Simulation summary

r²SCAN+rVV10 run on C21H15BrO (P-1, triclinic) finished: mean Bader charge (C) = 0.01 e, mean Bader charge (H) = 0.07 e, mean Bader charge (O) = -1.14 e, mean Bader charge (Br) = -0.10 e
r²SCAN+rVV10 run on C9H11N3O3S2 (P-1, triclinic) finished: mean Bader basin volume (C) = 9.8 Å³, mean Bader basin volume (H) = 5.5 Å³, mean Bader basin volume (O) = 17.7 Å³, mean Bader basin volume (N) = 13.8 Å³, mean Bader basin volume (S) = 10.3 Å³